[our DFT code (r²SCAN)] WS2 grown at 675 °C (anion share 0.1) with As at a doping level of 10^18 cm⁻³ (remark: an upper limit): common logarithm of the compensating charge per cubic centimetre = 12
[HSE06 defect energies with mass action] MoS2, doped with 10^20.55 cm⁻³ Nb, grown at 1100 °C with anion share 0.8 (remark: an upper limit): common logarithm of the compensating charge per cubic centimetre = 12
[VASP (PBEsol)] solid solution of 47 mol% GaAs in InAs, Cd-doped at a level of 10^18.45 cm⁻³, grown under hydrogen (10^−1 bar, 600 °C, anion share 0.2) and thermally annealed at 400 °C (remark: an upper limit): common logarithm of the compensating charge per cubic centimetre = 12
[our DFT code (r²SCAN)] Al/Sn co-doped 4H-SiC (N_Al = 10^17.5 cm⁻³, N_Sn = 10^17.2 cm⁻³, T_growth = 1700 °C, anion share = 1) (remark: an upper limit): common logarithm of the compensating charge per cubic centimetre = 12
[HSE (33% exact exchange) defect energies with mass action] crystal of CuGaS2 with beryllium doping of 10^17.5 per cm³, thermally annealed at 375 °C following 950 °C growth at anion share 1 and copper share 1 under hydrogen at 10^−1.5 bar (remark: hydrogen from H2 or its compound with the anion, whichever gives it the lower chemical potential): common logarithm of the compensating charge per cubic centimetre = 17.38, chemical-potential supersaturation = -0.814 eV
[our DFT code (r²SCAN)] zinc-doped GaAs with a dopant concentration of 10^18.3 cm⁻³, annealed at 475 °C after growth at 550 °C, an anion share of 0.6 and a hydrogen partial pressure of 10^−1 bar (remark: an upper limit): common logarithm of the compensating charge per cubic centimetre = 12
[our DFT code (r²SCAN)] ZnTe grown at 950 °C (anion share 0.5) with As at a doping level of 10^17.4 cm⁻³ (remark: an upper limit): common logarithm of the compensating charge per cubic centimetre = 12
[VASP (PBEsol with hybrid band edges)] GaAs, doped with 10^17 cm⁻³ Be, grown at 650 °C with anion share 0.4 and 10^−1 bar of hydrogen, annealed at 550 °C (remark: an upper limit): common logarithm of the compensating charge per cubic centimetre = 12
[our DFT code (r²SCAN)] diamond (C) containing 10^18.82 B atoms/cm³, synthesized in 10^−1 bar of hydrogen at 1100 °C and subsequently heat-treated at 700 °C (remark: hydrogen from H2 or its compound with the anion, whichever gives it the lower chemical potential; an upper limit): common logarithm of the compensating charge per cubic centimetre = 12
[our DFT code (r²SCAN)] WSe2 grown at 650 °C (anion share 0.3) with Nb at a doping level of 10^20.7 cm⁻³ (remark: an upper limit): common logarithm of the compensating charge per cubic centimetre = 12
[our DFT code (r²SCAN)] Si:Ga ([Ga] = 10^19.71 cm⁻³) grown at 1200 °C (remark: an upper limit): common logarithm of the compensating charge per cubic centimetre = 12
[our DFT code (r²SCAN)] Si:Al ([Al] = 10^18.15 cm⁻³) grown at 1200 °C (remark: an upper limit): common logarithm of the compensating charge per cubic centimetre = 12
[VASP (PBEsol)] SnSe grown at 300 °C (anion share 1) with Na at a doping level of 10^19.6 cm⁻³ (remark: an upper limit): common logarithm of the compensating charge per cubic centimetre = 12
[HSE (33% exact exchange) defect energies with mass action] CuGaSe2 doped to 10^18.6 cm⁻³ with sodium and prepared at a growth temperature of 915 °C, a copper share of 1 and an anion share of 1: common logarithm of the compensating charge per cubic centimetre = 17.64, chemical-potential supersaturation = 0.121 eV
[VASP (PBEsol with hybrid band edges)] SnO, doped with 10^17 cm⁻³ K, grown at 300 °C with anion share 1 (remark: an upper limit): common logarithm of the compensating charge per cubic centimetre = 12
[our DFT code (r²SCAN)] GaSb grown at 525 °C (anion share 0.5) with Zn at a doping level of 10^19.3 cm⁻³ (remark: an upper limit): common logarithm of the compensating charge per cubic centimetre = 12
[our DFT code (r²SCAN)] ZnTe grown at 750 °C (anion share 0.42) with P at a doping level of 10^18.15 cm⁻³ (remark: an upper limit): common logarithm of the compensating charge per cubic centimetre = 12
[HSE (25% exact exchange in Si, 33% in Ge) defect energies with mass action] Ga-doped GeSi (50% Si, [Ga] = 10^19.5 cm⁻³) grown at 900 °C (remark: an upper limit): common logarithm of the compensating charge per cubic centimetre = 12
[our DFT code (r²SCAN)] 1% CdTe-alloyed ZnTe:As (N_As = 10^17.5 cm⁻³, T_growth = 950 °C, anion share = 0.5) (remark: an upper limit): common logarithm of the compensating charge per cubic centimetre = 12
[HSE06 defect energies in mass-action equilibrium] CuGaO2 doped to 10^19.5 cm⁻³ with magnesium and prepared at a growth temperature of 800 °C, a copper share of 1 and an anion share of 0.5: common logarithm of the compensating charge per cubic centimetre = 12.11
[VASP (PBEsol)] aluminum-doped 4H-SiC with a doping concentration of 10^17 cm⁻³, annealed at 1200 °C after growth at 1400 °C, an anion share of 1 and a hydrogen pressure of 10^−1 bar (remark: hydrogen from H2 or its compound with the anion, whichever gives it the lower chemical potential; an upper limit): common logarithm of the compensating charge per cubic centimetre = 12
[our DFT code (r²SCAN)] 4H polytype of SiC containing 10^17.5 Al dopant atoms/cm³ after growth at 1450 °C with anion share 1 (remark: an upper limit): common logarithm of the compensating charge per cubic centimetre = 12
[VASP (PBEsol)] ZnTe with 5% MgTe, doped with 10^18 cm⁻³ P, grown at 500 °C with anion share 0 and 10^−1 bar of hydrogen, annealed at 450 °C (remark: an upper limit): common logarithm of the compensating charge per cubic centimetre = 12
[our DFT code (r²SCAN)] SnS, doped with 10^16 cm⁻³ Na, grown at 320 °C with anion share 1 (remark: an upper limit): common logarithm of the compensating charge per cubic centimetre = 12